{"formula": "amorphous indium gallium zinc oxide with an atomic ratio of In:Ga:Zn = 1:3:2", "case": "O atom (neighbours Ga at 1.82 Å (which has 4 O), Ga at 1.86 Å (5 O), In at 2.25 Å (6 O)), defect-free, quenched sample 1, 1 eV broadening, energy scale calibrated to ZnO's measured peak", "xc": "r2SCAN with a full core hole", "remark": "such values missed their lab check; a learned potential made the glass", "oxygen K-edge absorption peak energy (5th of 5 peaks) [eV]": 545.1}
{"formula": "amorphous indium gallium zinc oxide with an atomic ratio of In:Ga:Zn = 2:2:1", "case": "O atom (neighbours Zn at 1.95 Å (which has 4 O), In at 2.11 Å (5 O), In at 2.16 Å (6 O), In at 2.24 Å (6 O)), defect-free, quenched sample 3, 1 eV broadening, energy scale calibrated to ZnO's measured peak", "xc": "LAK with a full core hole on r2SCAN geometries", "remark": "such values missed their lab check; a learned potential made the glass", "oxygen K-edge absorption peak energy (5th of 5 peaks) [eV]": 547.0}
{"formula": "low-density a-InGaZnO4 (ρ = 5.53 g/cm³)", "case": "O atom (neighbours Zn at 1.84 Å (which has 4 O), Zn at 1.87 Å (4 O), In at 2.11 Å (5 O)), defect-free, quenched sample 3, 1 eV broadening, energy scale calibrated to ZnO's measured peak", "xc": "r2SCAN with half a core hole", "remark": "such values missed their lab check; a learned potential made the glass", "oxygen K-edge absorption peak energy (5th of 5 peaks) [eV]": 547.2}
{"formula": "amorphous indium gallium zinc oxide with an atomic ratio of In:Ga:Zn = 1:2:1", "case": "O atom (neighbours Ga at 1.86 Å (which has 5 O), Zn at 1.91 Å (4 O), In at 2.06 Å (5 O); 2.53 Å from the defect) at an O vacancy (charge +2; the missing O was bonded to 1 In and 2 Ga; nearest metals In at 1.8 Å, Ga at 1.9 Å, Ga at 2.2 Å, Ga at 3.5 Å and Zn at 3.7 Å), 1 eV broadening, energy scale calibrated to ZnO's measured peak", "xc": "r2SCAN with a full core hole", "remark": "such values missed their lab check; a learned potential made the glass; includes a lasting rearrangement of the glass", "oxygen K-edge absorption peak energy (5th of 5 peaks) [eV]": 543.9}
{"formula": "a-In-Ga-O (cation ratio In:Ga = 3:1)", "case": "O atom (neighbours Ga at 1.88 Å (which has 4 O), Ga at 1.94 Å (5 O), In at 2.12 Å (5 O); 2.93 Å from the defect) at an O vacancy (charge 0; the missing O was bonded to 3 In and 1 Ga; nearest metals Ga at 1.6 Å, In at 1.9 Å, In at 2.4 Å, In at 2.5 Å and In at 3.7 Å), 1 eV broadening, energy scale calibrated to ZnO's measured peak", "xc": "LAK with a full core hole on r2SCAN geometries", "remark": "such values missed their lab check; a learned potential made the glass", "oxygen K-edge absorption peak energy (5th of 5 peaks) [eV]": 544.5}
{"formula": "amorphous indium gallium zinc oxide with an atomic ratio of In:Ga:Zn = 4:2:3", "case": "O atom (neighbours Ga at 1.94 Å (which has 5 O), Zn at 1.96 Å (4 O), In at 2.21 Å (6 O), In at 2.25 Å (5 O); 2.45 Å from the defect) at an O vacancy (charge 0; the missing O was bonded to 3 In and 1 Zn; nearest metals In at 1.9 Å, In at 2.2 Å, Zn at 2.3 Å, In at 2.3 Å and Zn at 3.2 Å), 1 eV broadening, energy scale calibrated to ZnO's measured peak", "xc": "r2SCAN with half a core hole", "remark": "such values missed their lab check; a learned potential made the glass; it may ionize in a larger cell", "oxygen K-edge absorption peak energy (5th of 5 peaks) [eV]": 546.5}
{"formula": "amorphous indium gallium zinc oxide with an atomic ratio of In:Ga:Zn = 2:1:1", "case": "O atom (neighbours Ga at 1.96 Å (which has 5 O), In at 2.03 Å (5 O), In at 2.18 Å (5 O), In at 2.35 Å (6 O)), defect-free, quenched sample 1, 1 eV broadening, energy scale calibrated to ZnO's measured peak", "xc": "r2SCAN with a full core hole", "remark": "such values missed their lab check; a learned potential made the glass", "oxygen K-edge absorption peak energy (5th of 5 peaks) [eV]": 543.1}
{"formula": "amorphous indium gallium zinc oxide with an atomic ratio of In:Ga:Zn = 1:1:4", "case": "O atom (neighbours Zn at 1.90 Å (which has 4 O), Zn at 1.90 Å (4 O), In at 2.10 Å (5 O)), defect-free, quenched sample 1, 1 eV broadening, energy scale calibrated to ZnO's measured peak", "xc": "r2SCAN with half a core hole", "remark": "such values missed their lab check; a learned potential made the glass", "oxygen K-edge absorption peak energy (5th of 5 peaks) [eV]": 546.2}
{"formula": "amorphous indium gallium zinc oxide with an atomic ratio of In:Ga:Zn = 5:1:6", "case": "O atom (neighbours Zn at 2.00 Å (which has 3 O), In at 2.09 Å (5 O), Zn at 2.17 Å (5 O), Zn at 2.19 Å (4 O); 2.9 Å from the defect) at an O vacancy (charge 0; the missing O was bonded to 2 In and 2 Zn; nearest metals In at 1.6 Å, Zn at 1.8 Å, Zn at 2.1 Å, In at 2.3 Å and Ga at 3.7 Å), 1 eV broadening, energy scale calibrated to ZnO's measured peak", "xc": "r2SCAN with a full core hole", "remark": "such values missed their lab check; a learned potential made the glass", "oxygen K-edge absorption peak energy (5th of 5 peaks) [eV]": 546.3}